Simulation summary

| crystal | space group | theory | bulk modulus K [GPa] | experiment |
|---|---|---|---|---|
| Ta4ReAs4 | I4/m, no. 87 | r2SCAN | 146 | - |
| HgSb2 | P-3m1 | r2SCAN+rVV10 | 34 | - |
| ZrZnGe2 | P4/nmm, no. 129 | r2SCAN | 112 | - |
| AgMg2AlSe4 | I-42m, no. 121 | r2SCAN | 54 | - |
| anhydrite (CaSO4) | - | r2SCAN | 69 | bulk modulus 54.9 GPa (anhydrite, single crystal, 298 K, adiabatic) |
| ZrNi4P2 | P42/mnm | r2SCAN | 212 | - |
| SrHg2O2Cl2 | P21/c | r2SCAN | 46 | - |
| Ba24NiSn7O40 | I-4, no. 82 | r2SCAN | 46 | - |
| ordered Sn0.25Ge0.5Si0.25 | I-42d, no. 122 | PBEsol | 66 | - |
| SrGd2O4 | Pnma, no. 62 | r2SCAN+rVV10 | 105 | - |
| Pd8Se | I4/mmm, no. 139 | r2SCAN | 171 | - |
| Cu2Ge3O8 | C2/m, no. 12 | r2SCAN+rVV10 | 170 | - |